Simulation summary

Q: What does N12 give for In3BN3P (space group P3m1) ((11-20) in-plane biaxial strain of +1%)?
A: The wavenumber of the lowest-lying optical phonon at the Brillouin zone centre (negative if imaginary) is 59.61 1/cm.

Q: What does PET-OMAD-S (machine-learned potential) give for Ba2TlSbO6 (space group I4/m) (at 8 GPa)?
A: The wavenumber of the lowest-lying optical phonon at the Brillouin zone centre (negative if imaginary) is 56.51 1/cm.